Calculated properties

Calculations on KSe (dipotassium diselenide) in No. 194 (on the lattice of KTe) with HSE06 yield a calculated Eg of 1.85 eV. With r2SCAN, we obtain for SrCaAuBi in No. 216 (remark: without LO-TO splitting) a highest-frequency Γ mode without LO–TO splitting of 146 cm^-1. Calculations on BaB2GeO6 in No. 148 with PBEsol yield an electron band mass of 1.29 m₀. Calculations on Mg5CdTeS2Se3 in No. 25 with vdW-DF2 yield an average volume per atom of 22.7 A^3/atom.